W2Ru5Ni intermetallic (Amm2) by r2SCAN+SOC => computed band gap 0.0 eV
UCoGa intermetallic (P-62m), biaxially strained by +2.4% in the (0001) plane by DFT (LDA) => computed band gap 0.0 eV [measured: unstrained UCoGa (ZrNiAl type, P-62m): band gap = 0 eV (a metal, no gap)]
Ta4WMo3 (Fmmm) by DFT-PBEsol => computed band gap 0.0 eV
chromium nitride (CrN) (P63/mmc), uniaxially strained by -1% along [1-100] by DFT-PBEsol => computed band gap 0.0 eV